crystal, space group, case, experimental value, theory, remark, result
fergusonite LuNbO4, C2/c, "+2.4% uniaxial strain along [100], other dimensions held", "unstrained LuNbO4 (C2/c): static permittivity 17.4 (ceramic, microwave frequency (GHz))", PBEsol, -, static dielectric constant 22.4
Al1 O4 V1, Cmcm, -, -, PBEsol, -, bulk modulus 114 GPa
LaZrPO6, P312, -, -, HSE06+BSE, -, refractive index at 589 nm with excitons 1.994
N4 Ru1 W3, P-3m1, -, -, PBEsol, -, density of states within about 0.2 eV of the Fermi level 0.538 states/eV per atom
C2 La1 N1 Sc2, P-3m1, -, -, HSE06, -, formation energy -0.37 eV/atom
Mo3 Sn2 V3, R32, on the lattice of V3Mo3Ge2, -, r2SCAN, -, mean distance to the nearest neighbour 2.476 Å; mean distance from the Sn site to its 12 nearest neighbours 2.701 Å
Pb7 S5 Se2, R-3m, -, -, PBEsol, without LO-TO splitting, highest zone-center phonon 229 cm-1
SiS2, Pna21, +1.5% biaxial strain in the (001) plane, -, PET-OMAD-S (machine-learned potential), -, lowest optical phonon at the zone centre (negative if imaginary) 81.62 cm⁻¹
BaPb2SrO4, Cmmm, -, -, PBEsol, -, volume 17.9 Å³/atom
Y5ScWO12, P1, -, -, PBEsol, -, volume 13.0 Å³/atom
Ag2 Hg1 S1 Se3 Si1, Cm, -, -, r2SCAN, -, formation energy -0.35 eV/atom
Bi1 Ca3 Pb6 Sb2, C2/m, -, -, r2SCAN, without LO-TO splitting, highest zone-center phonon 164 cm-1
MoTa2W3, Amm2, -, -, AM05, -, density of states within about 0.2 eV of the Fermi level 0.445 states/eV per atom
Ba1 Se5 Y2 Zn1, I4/mcm, -, -, PBEsol, -, elastic constant C13 38.38 GPa; elastic constant C33 115.6 GPa; elastic constant C44 26.37 GPa; Poisson's ratio (Hill average) 0.295; longitudinal speed of sound in a polycrystal 4.095 km/s; transverse speed of sound in a polycrystal 2.209 km/s
LiNbO3-type ZnGeO3, -, -, -, HSE06, -, calculated band gap 3.63 eV
Ir1 Mo1 V2, Fm-3m, -, -, SG4, -, volume 13.7 Å³/atom
Ba2LaSbO6, Fm-3m, -, -, PBEsol, without LO-TO splitting, highest zone-center phonon 736 cm-1
Ni1 P1 Zr2, Amm2, -, -, HSE06, without LO-TO splitting, highest zone-center phonon 371 cm-1
Ca1 Co2 Si2, I4/mmm, +1.2% biaxial strain in the (001) plane, -, r2SCAN, -, "density of states within about 0.2 eV of the Fermi level 0.389 states/eV per atom; energy relative to the unstrained cell 3.640 meV/atom; mean in-plane stress, positive in tension 3.251 GPa"
Nb1 Ta5, Cmmm, -, -, HSE06, -, calculated band gap 0.00 eV
In2 N1, R-3m, -, -, PBEsol, -, volume 17.1 Å³/atom
VTi2SiC4, P3m1, -, -, PET-OMat-S (machine-learned potential), without LO-TO splitting, highest zone-center phonon 751 cm-1
ordered LiSrBr0.5Cl2.5, P1, -, -, r2SCAN, -, formation energy -2.45 eV/atom
AlScGa, P63/mmc, -, -, HSE06, -, volume 18.1 Å³/atom